First-principles data

The added Al atom (originally bonded to 5 F) carrying 1 CH3COO (the surface has 1 F fewer) on α-AlF₃(011̄2) with one extra AlF₃ formula unit (1.92 nm² cell) was studied in r2SCAN+rVV10 (remark: a state may be metastable), where its atomic charge of Al from Bader analysis equals 2.63 e, its summed ligand Bader charge equals -0.83 e, its Δz of the Al atom (positive outward) equals 0.50 Å, its shortest Al–surface bond length equals 1.73 Å and its number of remaining Al–surface bonds equals 2.
A top Al atom (originally bonded to 3 O) carrying 3 Cl and 2 CH3CN (the surface has 3 H on its O atoms) on clean (0001)-oriented α-Al₂O₃ slab (1.37 nm² cell) was studied in r2SCAN+rVV10 (remark: a state may be metastable; crowded by its periodic images), where its atomic charge of Al from Bader analysis equals 2.54 e, its summed ligand Bader charge equals -2.53 e, its Δz of the Al atom (positive outward) equals 3.13 Å and its number of remaining Al–surface bonds equals 0.
Within LAK, Al on Ta's site in a stack of amorphous SiO2 between TaN(001) electrodes with 4.0 more O per nm² (2.1 Å from the electrode's outer plane at interface 1, at a site bonded to 5 N + 1 O, 8.0×10¹³ per cm²) (remark: one site in one model; the defect moves or rebonds away from this site; includes another atom's leaving its site) is found to have a net atomic charge of Al from Bader analysis of 2.58 e.